Simulation summary

| formula | symmetry | functional | shear modulus [GPa] | Young's modulus [GPa] |
|---|---|---|---|---|
| tetragonal Ti10HgPbSb4 | No. 97 | r2SCAN meta-GGA | 63 | 160 |
| orthorhombic La3AlTe6 | No. 36 | r2SCAN meta-GGA | 17 | 45 |
| tetragonal Zn2SiS4 | No. 82 | r2SCAN meta-GGA | 33 | 82 |
| inverse spinel MgIn2S4 | No. 74 | r2SCAN+rVV10 | 29 | 77 |
| monoclinic BaSr2Y2Cu2PtO10 | No. 8 | r2SCAN+U | 52 | 135 |
| tetragonal MnGaAl | No. 129 | r2SCAN meta-GGA | 53 | 137 |
| orthorhombic VMoB2 | No. 38 | r2SCAN meta-GGA | 225 | 542 |
| tetragonal Ta4CoAs | No. 124 | r2SCAN+rVV10 | 122 | 310 |
| CdZn4Se4S | Imm2 | r2SCAN meta-GGA | 27 | 71 |
| rhombohedral Pd3Se8 | No. 148 | r2SCAN meta-GGA | 12 | 35 |
| TiTa3B4 | Pmm2 | r2SCAN meta-GGA | 222 | 527 |
| Mg3Mo2O7 | Cc | r2SCAN+U | 74 | 195 |
| orthorhombic YNiRh2Si2 | No. 74 | r2SCAN meta-GGA | 97 | 247 |
| hexagonal In2Se2S | No. 169 | r2SCAN meta-GGA | 13 | 33 |
| orthorhombic In2TiO5 | No. 62 | r2SCAN meta-GGA | 81 | 213 |
| orthorhombic Sn3Se4 | No. 55 | r2SCAN meta-GGA | 11 | 26 |
| Hg2Cd3SeS4 | I-4m2 | r2SCAN+rVV10 | 14 | 38 |
| LiCaPb | P-6m2 | r2SCAN meta-GGA | 27 | 63 |
| LiY4Al3 | I4/mmm | r2SCAN meta-GGA | 38 | 94 |
| tetragonal Mn3Ru | No. 123 | r2SCAN meta-GGA | 77 | 194 |
| hexagonal HfWSi | No. 189 | r2SCAN meta-GGA | 101 | 262 |
| BaMgZn2 | Pnma | r2SCAN meta-GGA | 15 | 38 |
| ScAsS3 | P21/m | r2SCAN+D4 | 20 | 50 |
| tetragonal YMo2Al4 | No. 139 | r2SCAN meta-GGA | 93 | 229 |
| SrMgCr(PO4)2 | P-1 | r2SCAN meta-GGA | 48 | 123 |
| α-CuVO3 | - | r2SCAN meta-GGA | 37 | 102 |
| tetragonal CuAgZn2 | No. 123 | r2SCAN meta-GGA | 39 | 106 |
| tetragonal ordered RhIn0.2Al0.8 | No. 123 | r2SCAN meta-GGA | 103 | 264 |
| VSe | P63/mmc | r2SCAN meta-GGA | 52 | 128 |
| rhombohedral SmThN2 | No. 166 | r2SCAN meta-GGA | 98 | 246 |
| MgSc2S3 | Immm | r2SCAN meta-GGA | 59 | 147 |
| O3-NaCoO2 | No. 166 | r2SCAN+U | 107 | 262 |